| formula | system | theory | remark | ΔE(free molecule + empty glass → pre-reaction complex) [eV] |
|---|---|---|---|---|
| Si₂₂C₂₂O₃₃H₆₆ model of organosilicate glass (SiCOH) with a methyl-to-silicon ratio of 1 | reaction Si-O + H2S → Si-SH + H-O of one molecule with one Si-O bond, at one 1.62 Å bond picked as typical, with the attacked Si bonded to 3 O and 1 C, and the leaving O to 2 Si at an angle of 148° to the bond | PBE0-D3(BJ) on r2SCAN+rVV10 geometries | not checked against measurements; the glass is a bond-switching model | -0.45 |
| amorphous As2Se3 | reaction As-As + H2 → As-H + H-As of one molecule with one As-As bond, at one 2.51 Å bond picked for a low transition state and as typical, with the attacked As bonded to 1 Se and 2 As, and the leaving As to 2 Se and 1 As at angles of 89° and 107° to the bond | r2SCAN+rVV10 | not checked against measurements; a learned potential made the glass | 0.09 |
| a-SiO₂ with OH:Si = 1:6 (Si₃₆O₇₅H₆ cell) | reaction Si-OH + HBr → Si-Br + H2O of one molecule with one Si-OH bond, at one 1.61 Å bond picked as typical, with the attacked Si bonded to 4 O, and the leaving O to 1 H and 1 Si at an angle of 121° to the bond | r2SCAN+rVV10 | not checked against measurements; the glass is a bond-switching model; includes a lasting rearrangement of the glass | -0.44 |
| HfSiO₄ with an amorphous structure | reaction Si-O + NH3 → Si-NH2 + H-O of one molecule with one Si-O bond, at one 1.62 Å bond picked as typical, with the attacked Si bonded to 4 O, and the leaving O to 2 Si at an angle of 133° to the bond | rev-vdW-DF2 on r2SCAN+rVV10 geometries | not checked against measurements; a learned potential made the glass; other bonds change too; the search is unsure in glasses with a metal | -0.70 |
| hydrogenated a-Si containing 10 atomic percent hydrogen (represented by H₁₂Si₁₀₈) | reaction Si-Si + HCl → Si-Cl + H-Si of one molecule with one Si-Si bond, at one 2.33 Å bond picked for a low transition state, with the attacked Si bonded to 4 Si, and the leaving Si to 4 Si at angles of 89°, 111° and 134° to the bond | rev-vdW-DF2 on r2SCAN+rVV10 geometries | not checked against measurements; a learned potential made the glass; some cells of the glass have a lower form | -0.42 |
| hydrogenated amorphous SiC with 42 atomic percent hydrogen (simulated as Si₄₀C₄₄H₆₀) | reaction Si-C + HBr → Si-Br + H-C of one molecule with one Si-C bond, at one 1.89 Å bond picked for a low product, with the attacked Si bonded to 4 C, and the leaving C to 1 H and 3 Si at angles of 84°, 113° and 116° to the bond | PBE0-D3(BJ) on r2SCAN+rVV10 geometries | not checked against measurements; the glass is a bond-switching model | 0.13 |
| InGaZnO₄ with an amorphous structure | reaction Ga-O + CH3OH → Ga-OCH3 + H-O of one molecule with one Ga-O bond, at one 1.86 Å bond picked as typical, with the attacked Ga bonded to 5 O, and the leaving O to 2 Ga, 1 In and 1 Zn at angles of 91°, 100° and 158° to the bond | PBE0-D3(BJ) on r2SCAN+rVV10 geometries | not checked against measurements; a learned potential made the glass; other bonds change too; the search is unsure in glasses with a metal; includes a lasting rearrangement of the glass | 2.37 |
| SnO₂ with an amorphous structure | reaction Sn-O + NH3 → Sn-NH2 + H-O of one molecule with one Sn-O bond, at one 2.07 Å bond picked as typical, with the attacked Sn bonded to 5 O, and the leaving O to 3 Sn at angles of 113° and 128° to the bond | rev-vdW-DF2 on r2SCAN+rVV10 geometries | not checked against measurements; a learned potential made the glass; other bonds change too; the search is unsure in glasses with a metal; includes a lasting rearrangement of the glass | 2.03 |
| Ta₃N₅ with an amorphous structure | reaction Ta-N + CH3OH → Ta-OCH3 + H-N of one molecule with one Ta-N bond, at one 1.98 Å bond picked for a low transition state, with the attacked Ta bonded to 5 N, and the leaving N to 3 Ta at angles of 95° and 159° to the bond | rev-vdW-DF2 on r2SCAN+rVV10 geometries | not checked against measurements; a learned potential made the glass; other bonds change too; the search is unsure in glasses with a metal | 0.74 |
| porous OSG low-k dielectric (SiCOH) with Si:CH3 = 3:2 (represented by Si₂₇C₁₈O₄₅H₅₄) | reaction Si-CH3 + HBr → Si-Br + CH4 of one molecule with one Si-CH3 bond, at one 1.84 Å bond picked for a low transition state, with the attacked Si bonded to 3 O and 1 C, and the leaving C to 3 H and 1 Si at angles of 111°, 111° and 111° to the bond | PBE0-D3(BJ) on r2SCAN+rVV10 geometries | not checked against measurements; the glass is a bond-switching model | -0.44 |
| BPSG oxide with atomic ratios B/Si = 3/14 and P/Si = 2/14 (simulation cell Si₂₈B₆P₄O₇₅) | reaction P-O + HBr → P-Br + H-O of one molecule with one P-O bond, at one 1.56 Å bond picked for a low transition state, with the attacked P bonded to 4 O, and the leaving O to 1 B and 1 P at an angle of 110° to the bond | PBE0-D3(BJ) on r2SCAN+rVV10 geometries | not checked against measurements; the glass is a bond-switching model; other bonds change too; the molecule is no longer intact at the start; includes a lasting rearrangement of the glass | -0.37 |
| a-SiBCN containing 8 at.% H (Si₂₈B₂₄N₅₄C₈H₁₀ cell) | reaction Si-N + CH3OH → Si-OCH3 + H-N of one molecule with one Si-N bond, at one 1.77 Å bond picked for a low transition state, with the attacked Si bonded to 3 N and 1 C, and the leaving N to 1 H, 1 B and 1 Si at angles of 108° and 146° to the bond | r2SCAN on r2SCAN+rVV10 geometries | not checked against measurements; the glass is a bond-switching model; other bonds change too; this glass's gap and easiest reactions may be those of defects | 0.15 |
| Y₂O₃ with an amorphous structure | reaction Y-O + NH3 → Y-NH2 + H-O of one molecule with one Y-O bond, at one 2.12 Å bond picked for a low transition state, with the attacked Y bonded to 5 O, and the leaving O to 4 Y at angles of 96°, 98° and 160° to the bond | rev-vdW-DF2 on r2SCAN+rVV10 geometries | not checked against measurements; a learned potential made the glass; other bonds change too; the search is unsure in glasses with a metal | -0.15 |
| ZrSiO₄ with an amorphous structure | reaction Zr-O + NH3 → Zr-NH2 + H-O of one molecule with one Zr-O bond, at one 1.99 Å bond picked as typical, with the attacked Zr bonded to 6 O, and the leaving O to 3 Zr at angles of 107° and 119° to the bond | r2SCAN on r2SCAN+rVV10 geometries | not checked against measurements; a learned potential made the glass; other bonds change too; the search is unsure in glasses with a metal | 0.45 |
| amorphous silicon nitride with excess silicon and 13 at.% incorporated H (SiN:H, simulated as Si₅₂N₅₆H₁₆) | reaction Si-Si + NH3 → Si-NH2 + H-Si of one molecule with one Si-Si bond, at one 2.34 Å bond picked as typical, with the attacked Si bonded to 3 N and 1 Si, and the leaving Si to 2 N and 2 Si at angles of 98°, 118° and 121° to the bond | r2SCAN+rVV10 | not checked against measurements; the glass is a bond-switching model; other bonds change too | 1.03 |
| TiO₂ with an amorphous structure | reaction Ti-O + CH3OH → Ti-OCH3 + H-O of one molecule with one Ti-O bond, at one 1.97 Å bond picked as typical, with the attacked Ti bonded to 6 O, and the leaving O to 3 Ti at angles of 102° and 145° to the bond | r2SCAN+rVV10 | not checked against measurements; a learned potential made the glass; other bonds change too; the search is unsure in glasses with a metal | 1.53 |